Within transition-state theory on rev-vdW-DF2//r2SCAN+rVV10, the reaction O-H* + Mo(NtBu)2(NMe2)2 → O-Mo(NtBu)(NHtBu)(NMe2)2* (Mo(NtBu)2(NMe2)2 = bis(tert-butylimido)bis(dimethylamido)molybdenum) on a-HfO₂ with an OH site density of 6.7 sites/nm² (surface cell area 2.39 nm², p = 10 Pa) (remark: this method missed its lab check on sticking probabilities; one patch of a glass that a learned potential made; the product can fall back, so it assumes a further step that takes 1 s; with estimated vibrations) is found to have a lg(r_net / s⁻¹) per site, competing pathways excluded, T = 150 °C of 0.2, a lg(r_net / s⁻¹) per site, competing pathways excluded, T = 250 °C of -3.6, a lg(r_net / s⁻¹) per site, competing pathways excluded, T = 350 °C of -6.2 and a lg(r_net / s⁻¹) per site, competing pathways excluded, T = 450 °C of -8.1.

Within transition-state theory on optB88-vdW//r2SCAN+rVV10, the reaction [C5H9O2]* + Mo(CO)6 → [C5H9O2]Mo(CO)5* + CO at a full inhibitor layer of pivalic acid (bound by tBuCOOH → C5H9O2* + ½ H2; 3.9 per nm²) on bare TiN(100) surface (surface cell area 1.78 nm², p = 10 Pa) (remark: not checked against measurements; from a constrained structure, not a true saddle; its electronic state is in doubt; the final products' energy is unknown; the reference layer relaxed to a lower form; with estimated vibrations) is found to have a lg(r_net / s⁻¹) per site, competing pathways excluded, T = 150 °C of -63.5, a lg(r_net / s⁻¹) per site, competing pathways excluded, T = 250 °C of -51.7 and a lg(r_net / s⁻¹) per site, competing pathways excluded, T = 350 °C of -43.7.

Within transition-state theory on r2SCAN+rVV10, the reaction C2H5S* + H2 → EtSH + H* at a full inhibitor layer of ethanethiol (bound by EtSH → C2H5S* + ½ H2; 6.1 per nm²) on bare W(110) (1.48 nm² cell, gas at 10 Pa) (remark: this method missed its lab check on layers' densities and losses; a higher saddle may lie on the way; an unconfirmed saddle; the loss may only thin the layer; the saddle covers only an earlier part of the step) is found to have a lg(r_net / s⁻¹) per site, competing pathways excluded, T = 150 °C of -10.7, a lg(r_net / s⁻¹) per site, competing pathways excluded, T = 250 °C of -7.3, a lg(r_net / s⁻¹) per site, competing pathways excluded, T = 350 °C of -5.1 and a lg(r_net / s⁻¹) per site, competing pathways excluded, T = 450 °C of -3.5.

The reaction Ru(EtCp)2 → C14H17Ru* + H* (by C-H scission; Ru(EtCp)2 = bis(ethylcyclopentadienyl)ruthenium) at a full inhibitor layer of (dimethylamino)dimethyl(octyl)silane (bound by SiMe2(nOct)(NMe2) → SiC12H28N* + ½ H2; 1.3 per nm²), less one molecule per cell, on bare (111) face of copper (surface cell area 1.48 nm², p = 10 Pa) was studied in transition-state theory on optB88-vdW//r2SCAN+rVV10 (remark: not checked against measurements; assumes that the H is carried off; with estimated vibrations), where its lg(r_net / s⁻¹) per site, competing pathways excluded, T = 150 °C equals -4.3, its lg(r_net / s⁻¹) per site, competing pathways excluded, T = 250 °C equals -1.2 and its lg(r_net / s⁻¹) per site, competing pathways excluded, T = 350 °C equals -0.8.